Simulation summary

- FePt6Zn [P4/mmm]: vdW-DF-C09 density of states N(E) averaged over approximately EF ± 0.2 eV 0.764 states/eV per atom, electron spin polarization in an energy window around EF -1.78 %, highest spin moment of any atom 3.121 μ_B
- intermetallic MgCd8 [I4/mmm, no. 139]: DFT-HSE06 cell volume per atom 22.1 Å^3/atom
- Hf2MnTe4 [C2/m]: DFT-r2SCAN avg. 1NN shell distance (Te site) 2.897 Å
- intermetallic NbCo3NiAg [R3m, no. 160], at 2 GPa: DFT-HSE06 density of states N(E) averaged over approximately EF ± 0.2 eV 0.411 states/eV per atom, electron spin polarization in an energy window around EF -29.79 %, highest spin moment of any atom 2.047 μ_B
- C4GeSi4Sn [Cm, no. 8], at 3 GPa: PET-OMAD-S (machine-learned potential) cell volume per atom 12.8 Å^3/atom
- La4GeAsTe2 [P2/m]: DFT (LDA) density of states N(E) averaged over approximately EF ± 0.2 eV 0.324 states/eV per atom
- cubic Hf3N4, -2.4% uniaxial strain along [111]: DFT-PBEsol hole effective mass mh* harmonically averaged over directions 0.815 m_0, strain energy 7.300 meV per atom, longitudinal stress in uniaxial tension (+) or compression (−) -9.376 GPa
- C8Si6TaV [Pm, no. 6]: DFT-PBEsol cell volume per atom 11.0 Å^3/atom
- zinc chromium fluoride (ZnCrF6) [R-3, no. 148]: r2SCAN+rVV10 formation energy per atom -2.72 eV/atom
- niobium vanadium oxide (NbVO5) [Cc, no. 9], +1% uniaxial strain along [010]: DFT-r2SCAN cell volume per atom 11.3 Å^3/atom
- europium magnesium silver silicide (EuMg2AgSi) [I4mm, no. 107]: optPBE-vdW density of states N(E) averaged over approximately EF ± 0.2 eV 1.696 states/eV per atom, electron spin polarization in an energy window around EF 76.23 %, highest spin moment of any atom 6.551 μ_B
- AlAs2In2N [P-3m1, no. 164]: DFT-HSE06 calculated VBM–CBM gap 0.00 eV
- vanadium molybdenum tantalum selenide (VMo2TaSe8) [P3m1, no. 156], -1.5% uniaxial strain along [11-20]: DFT-HSE06 calculated VBM–CBM gap 0.00 eV
- BrCl3Sn [Pmn21, no. 31], at 1 GPa: rev-vdW-DF2 cell volume per atom 29.7 Å^3/atom
- intermetallic CoPt5 [C2/m, no. 12], at 16 GPa: DFT-r2SCAN magnetic moment 0.62 μ_B/atom
- C24H10F24N10Ir2 [P-1, no. 2]: r2SCAN+rVV10 GH 4.41 GPa, Young's modulus E in the Hill approximation 11.73 GPa, ν (Hill average) 0.331